Computed values

Within rMS-RPBEl, the (010) surface of NbPdSi [Pnma] (7.5 Å film) is found to have a mean density of states in a window of roughly ±0.2 eV centred on EF of 0.725 states/eV per atom.
orthorhombic NbPtAu(0 0 1) surface [Cmcm, orthorhombic] (thickness t = 4.6 Å) was studied in DFT (r2SCAN), where its mean density of states in a window of roughly ±0.2 eV centred on EF equals 0.863 states/eV per atom.
Within hybrid DFT (HSE06), orthorhombic MgAg2TeSe4(1 1 0) surface [Imma, orthorhombic] (thickness t = 13.9 Å) is found to have a mean density of states in a window of roughly ±0.2 eV centred on EF of 0.215 states/eV per atom.
tetragonal MgTi2Pt2(1 0 0) surface [P4/mbm, tetragonal] (thickness t = 3.8 Å) was studied in optB88-vdW, where its mean density of states in a window of roughly ±0.2 eV centred on EF equals 1.441 states/eV per atom.
The (110) surface of Au4Si [I-42m] (8.0 Å film) was studied in hybrid DFT (HSE06), where its mean density of states in a window of roughly ±0.2 eV centred on EF equals 0.090 states/eV per atom.
tetragonal Ti2WAl(1 1 0) surface [P4/mmm, tetragonal] (thickness t = 4.6 Å) was studied in hybrid DFT (HSE06), where its mean density of states in a window of roughly ±0.2 eV centred on EF equals 0.773 states/eV per atom.
Within hybrid DFT (HSE06), the (100) surface of Ta4W [I4/m] (10.9 Å film) is found to have a mean density of states in a window of roughly ±0.2 eV centred on EF of 0.765 states/eV per atom.
tetragonal NpRu2Si2(1 0 0) surface [I4/mmm, tetragonal] (thickness t = 4.1 Å) was studied in DFT (r2SCAN), where its mean density of states in a window of roughly ±0.2 eV centred on EF equals 0.926 states/eV per atom, its spin polarisation of the electronic states near the Fermi level equals 32.18 % and its largest local magnetic moment (spin contribution) equals 3.747 Bohr magnetons.
Within DFT (LDA), trigonal ordered YPt2In0.5Ga0.5(10-10) surface [P-3m1, trigonal] (thickness t = 11.5 Å) is found to have a mean density of states in a window of roughly ±0.2 eV centred on EF of 0.514 states/eV per atom.
trigonal La3ZnIn2(10-10) surface [P-3m1, trigonal] (thickness t = 14.1 Å) was studied in r2SCAN+D3(BJ)+SOC, where its mean density of states in a window of roughly ±0.2 eV centred on EF equals 0.859 states/eV per atom.
Within DFT-PBEsol, tetragonal YAg2Al2(1 1 0) surface [P4/nmm, tetragonal] (thickness t = 8.5 Å) is found to have a mean density of states in a window of roughly ±0.2 eV centred on EF of 0.608 states/eV per atom.
hexagonal zirconium ditelluride [P63mc, hexagonal] was studied in r2SCAN+D3(BJ), where its mean density of states in a window of roughly ±0.2 eV centred on EF equals 0.256 states/eV per atom.